DFT results

With r²SCAN, we obtain for diffusion of the Si self-interstitial along the (211) twin boundary in C11b WSi2 (remark: not checked against measurements) a segregation energy from the same defect in bulk WSi2 (negative if bound) of -3.85 eV.